Formula & Symmetry & System & Functional & Remark & Result \\
\hline
GaF3(01-12) at its sixfold site & - & reaction Ga(C2H5)* + F* + C2H6(g) → Ga(C2H5)2* + HF(g) at a top Ga atom (originally bonded to 6 F), 2.01 nm² cell & RPBE//r²SCAN+rVV10 & not checked against measurements; a state may be metastable & reaction energy for uptake of the ligand 1.40 eV \\
CH$_{3}$NH$_{2}$* dissociation to CH$_{3}$* + NH$_{2}$* on NiAl(100)-Al & - & - & harmonic transition-state theory on RPBE//rev-vdW-DF2 & - & lg(k$_{fwd}$/s⁻¹) at 200 °C -5.3; lg(k$_{fwd}$/s⁻¹) at 300 °C -2.1; lg(k$_{fwd}$/s⁻¹) at 400 °C 0.3; log10 k$_{b}$ (s⁻¹ per site, unit coverages) at 300 °C -16.9; log10 of the reaction probability per gas-surface collision at 300 °C -11.3 \\
amorphous mixed oxide of indium, gallium and zinc in the atomic proportions 3:1:1 & - & In atom (bonded to 5 O; 3.18 Å from the defect) at an O vacancy with one H 3.9 Å away (charge +1; as H on metal; the missing O was bonded to 1 In and 3 Zn; the metals nearest to the vacant site are Zn at 2.0 Å, Zn at 2.1 Å, Zn at 2.4 Å, In at 2.5 Å and In at 3.0 Å) & HSE06 on r²SCAN geometries & such values missed their lab check, which had only other elements; a learned potential made the glass & ¹¹⁵In nuclear quadrupole coupling constant (C_Q) 274 MHz \\
Hdmap adsorbed on Al/Cu-terminated θ-CuAl2(101) & - & Hdmap: 1-dimethylamino-2-propanol & detailed balance with unit sticking on r²SCAN+rVV10//rev-vdW-DF2 & the same calculation in rev-vdW-DF2 missed its lab check on binding energies & log10 k$_{des}$(200 °C) in s⁻¹ 1.7; log10 k$_{des}$(300 °C) in s⁻¹ 4.6; log10 k$_{des}$(400 °C) in s⁻¹ 6.5 \\
MgZnO$_{2}$ & Pmc2$_{1}$ & gold interstitial, an ordered alloy & HSE06 & a lower state may be missing; a further charge may be stable; a charge may not be stable; this method missed its lab check & upper limit of the stable charge-state range 2 e \\
gas-phase protolysis WH2Cp2 + HN(CH3)2 → WH(N(CH3)2)Cp2 + H2 & - & - & transition-state theory with Eckart tunneling on PW6B95-D3(BJ)//ωB97X-D3(BJ) & the same calculation in ωB97M-V missed its lab check on rates & base-10 logarithm of the limiting high-pressure rate constant k$_{∞}$ in cm³ molecule⁻¹ s⁻¹ at 100 °C -52.1; base-10 logarithm of the limiting high-pressure rate constant k$_{∞}$ in cm³ molecule⁻¹ s⁻¹ at 200 °C -44.2; base-10 logarithm of the limiting high-pressure rate constant k$_{∞}$ in cm³ molecule⁻¹ s⁻¹ at 300 °C -39.1; base-10 logarithm of the limiting high-pressure rate constant k$_{∞}$ in cm³ molecule⁻¹ s⁻¹ at 400 °C -35.4 \\
MgO & Fm$\bar{3}$m & substitutional nitrogen impurity at the oxygen site next to a vacancy on the magnesium sublattice, charge +1, spin 1, about Cs symmetry, nucleus: O with 1 N at 1.30 Å and 4 Mg at 2.16 to 2.45 Å, 1.3 Å from the atom with the most spin & r²SCAN on HSE06 geometries & in a test radical the isotropic part was over 25% off the all-electron value & isotropic part of the ¹⁷O hyperfine tensor -26.6 MHz; A$_{dip}$(¹⁷O) (A∥ = A$_{iso}$ + 2A_dip) 15.9 MHz \\
zinc-blende GaP & - & substitutional nitrogen impurity at the phosphorus site next to a vacancy on the phosphorus sublattice, charge +1, C1 symmetry, local vibrational mode: the 3rd highest of 3 & RPBE at r²SCAN's lattice & - & vibrational wavenumber in the harmonic approximation using a cell with 64 sites and a single k point 419 cm^-1 \\
hydroxylated monoclinic HfO$_{2}$($\bar{1}$11) surface (2.3 terminal OH/nm², 2.3 bridging OH/nm²) & - & C atom (in C8H10O2Ru; bonded to O and Ru; one of 2 alike) of the adsorbed product of the step Ru(dmbd)(CO)3 → Ru(dmbd)(CO)2* + CO (dmbd = 2,3-dimethylbutadiene), coverage 0.76 per nm² & HSE06 ΔSCF on r²SCAN+rVV10 geometries & its lab check passed, but had no case like this; the product may have lower forms & E$_{B}$(C 1s) (adsorbate-free surface E$_{vac}$ = 0, calibrated to one experimental line) 292.38 eV \\
N(CH$_{3}$)$_{2}$ adsorbed on Al-terminated Al$_{3}$Ti(110) precovered with 11.4 C per nm² & - & 1.4 nm² cell & rev-vdW-DF2 & the surface itself rearranges; an adsorbed state may be short-lived; may include a further rebuilding of the surface & adsorbate-induced work function change -0.34 eV; highest harmonic wavenumber of the adsorbate 3022 cm^-1 \\
HfZrO$_{4}$ & Pc & substitutional titanium impurity at the hafnium site next to a substitutional yttrium impurity at the hafnium site, polar orthorhombic phase, Hf and Zr in alternate (001) planes, charge 0, spin 1/2, about C1 symmetry, nucleus: Ti with 7 O at 1.87 to 2.35 Å, part of the defect, 2.14 Å from the atom with the most spin & PBEsol on HSE06 geometries & transition-metal guests' couplings missed their lab check; a lower, rearranged state exists; the orbital term is left out, and may be large & A$_{dip}$(⁴⁷Ti) (A∥ = A$_{iso}$ + 2A_dip) 0.01 MHz \\
CH$_{3}$CHOH on Ru(0001) with 1.3 cod nm⁻² preadsorbed & - & 1.59 nm² cell, cod: 1,5-cyclooctadiene & r²SCAN+rVV10//rev-vdW-DF2 & the same calculation in rev-vdW-DF2 missed its lab check on clean surfaces; the clean surface's cell may differ in width & shift in adsorption energy vs. the clean surface (positive if weaker) 0.26 eV \\
wurtzite BeO & P63mc & La on Be's site, charge +1, no free-carrier scattering, 1e20 defects/cm³, averaged over directions & PBEsol (partly with r²SCAN force constants) + T-matrix and Boltzmann transport & the same calculation in r2SCAN missed its lab check on dopants that give free carriers & κ$_{L}$ (300 K, defect mass perturbation only) 183 W/(m K) \\
reaction Ir(EtCp)(chd)* → Ir(EtCp)* + chd* on Ir(211) precovered with 7.7 NH per nm² & - & 1.82 nm² cell, chd: 1,3-cyclohexadiene & harmonic transition-state theory on r²SCAN+rVV10//rev-vdW-DF2 & the same calculation in rev-vdW-DF2 missed its lab check on clean surfaces' barriers; an adsorbate's ring lies on the surface, and has nearly left its metal; the barrier may be too high, as the path starts above the reactants' lowest state; may be too fast, as any rise to the separated fragments isn't counted & lg(k$_{fwd}$/s⁻¹) at 200 °C 0.7; lg(k$_{fwd}$/s⁻¹) at 300 °C 2.8; lg(k$_{fwd}$/s⁻¹) at 400 °C 4.4 \\
amorphous In$_{3}$GaZn$_{2}$O$_{8}$ with an amorphous HfO$_{2}$ overlayer & - & O atom (bonded to 1 H at 0.98 Å, 1 Zn at 1.99 Å and 1 Hf at 2.12 Å; bonded to the added H; 0.1 Å into the amorphous HfO2 from the interface) at an O vacancy with added 2 H (charge +4; at the interface) in a stack & PBEsol ΔSCF on HSE06 geometries & atoms' shifts narrowly missed their lab check; one small model of the interface; includes a wider rearrangement of the stack; the passivant doesn't stay bonded at the defect & O 1s binding energy shift with respect to the same atom without the defect 2.01 eV; initial-state contribution to the O 1s core-level shift relative to the same atom without the defect 1.40 eV; ΔE$_{B}$^final(O 1s), screening term only, vs. the same atom without the defect 0.61 eV \\
amorphous In-Ga mixed oxide with a molar In-to-Ga ratio of 1:1 & - & O atom (of a hydroxyl; neighbours Ga at 2.15 Å (which has 5 O), In at 2.16 Å (5 O), In at 2.35 Å (6 O); H at 0.979 Å; 0.98 Å from the defect) at interstitial H (charge +1; as a hydroxyl; nearest metals Ga at 2.5 Å, In at 2.6 Å, In at 2.9 Å, Ga at 3.1 Å and Ga at 3.2 Å) & r²SCAN & not checked against measurements; a learned potential made the glass; without the cell's charged background, about 0.2 eV higher per unit of positive charge; with the core hole its sign may differ & O 1s binding energy shift without final-state effects, relative to the O average in the defect-free film 0.77 eV; initial-state contribution to the O 1s binding energy shift, referenced to the same atom with no defect present 1.57 eV \\
perovskite BaZrO$_{3}$ supercell of 8 formula units with 1 Ba removed and 2 H added interstitially & - & lowest arrangement found, stress-free, space group Pmm2 & r²SCAN+rVV10 & not checked against measurements & calculated electronic band gap 3.77 eV \\
anatase TiO$_{2}$ & I4$_{1}$/amd & substitutional aluminum impurity at the titanium site, net spin 2 μB at charge +1 and 1 μB at charge 0 & r²SCAN + one-dimensional multiphonon theory with HSE06 coupling & the same atoms are lower as another defect; one charge would lose its carrier to a band; the host also self-traps holes; from an extrapolated curve; such values missed their lab check badly, and real capture can be far faster & direct multiphonon hole capture cross-section at room temperature, charge state 0 1e-17 cm² \\
amorphous In-Ga mixed oxide with a molar In-to-Ga ratio of 1:2 & - & O atom (bonded to 2 In and 2 Ga; 3.49 Å from the defect) at interstitial H (charge +1; as a hydroxyl; nearest metals Ga at 2.6 Å, Ga at 2.6 Å, Ga at 2.7 Å, Ga at 3.1 Å and In at 3.3 Å) & LAK on r²SCAN geometries & such values missed their lab check; a learned potential made the glass; includes a lasting rearrangement of the glass & ¹⁷O quadrupolar coupling constant C_Q 3.22 MHz \\
isolated Ta adatom on Rh(110) & - & - & transition-state theory on r²SCAN+rVV10 with PBEsol's prefactor & this method missed its lab check on barriers; the adatom is metastable, as it's lower once it enters or rearranges the surface; the slab's magnetism may be an artefact & k$_{hop}$,2 per path, second-easiest direction (T = 25 °C) 2.1e-25 s⁻¹; k$_{hop}$,2 per path, second-easiest direction (T = 100 °C) 5.2e-18 s⁻¹; k$_{hop}$,2 per path, second-easiest direction (T = 250 °C) 1.4e-09 s⁻¹; k$_{hop}$,2 per path, second-easiest direction (T = 400 °C) 6.5e-05 s⁻¹ \\
amorphous mixed oxide of indium, gallium and zinc in the atomic proportions 1:2:1 & - & O atom (bonded to 3 Ga; 3.02 Å from the defect) at an O vacancy (charge +2; the missing O was bonded to 1 In and 2 Ga; nearest metals Ga at 2.1 Å, Ga at 2.3 Å, In at 3.2 Å, In at 3.4 Å and Ga at 3.5 Å) & HSE06 on r²SCAN geometries & such values missed their lab check; a learned potential made the glass; the structure isn't a minimum in HSE06; includes a lasting rearrangement of the glass & ¹⁷O quadrupolar coupling constant C_Q 5.13 MHz \\
orthorhombic (Pca2_1) HfO$_{2}$(001) ferroelectric capacitor with W(110) electrodes at zero bias & - & 8 cation planes thick, bcc W strained to fit the film, abrupt single-domain model, polarization counted from cubic fluorite, with 1 O removed for each outermost cation at its top interface & LDA on r²SCAN+rVV10 geometries & not checked against measurements & Φ$_{Bn}$(P↑) − Φ$_{Bn}$(P↓), averaged over both interfaces -0.75 eV; energy difference between polarization states (up minus down) 0.47 J m⁻² \\
amorphous InGa$_{3}$Zn$_{2}$O$_{8}$ with an amorphous HfO$_{2}$ overlayer & - & O atom (bonded to 1 Zn at 1.93 Å and 2 Hf at 2.02 to 2.15 Å; 3.5 Å from the defect's centre; 1.9 Å into the amorphous HfO2 from the interface) at an O vacancy (charge 0; 1.1 Å into the amorphous HfO2 from the interface) in a stack & r²SCAN ΔSCF on HSE06 geometries & atoms' shifts narrowly missed their lab check; one small model of the interface & O 1s binding energy shift relative to the average inside the defect-free amorphous HfO$_{2}$ -0.14 eV \\
solid Zr(iPr-amd)2Cl2 & - & molecular crystal, space group P21/c, 8 formula units per primitive cell & PBE0-D4//rev-vdW-DF2 & the same calculation in rev-vdW-DF2 missed its lab check on differences between like compounds & E$_{sub}$ (no ZPE or thermal corrections) 115.1 kJ mol⁻¹; enthalpy of sublimation at 298 K, estimated as the static sublimation energy minus 2RT 110.1 kJ mol⁻¹; D4 dispersion contribution to the static sublimation energy 126.6 kJ mol⁻¹ \\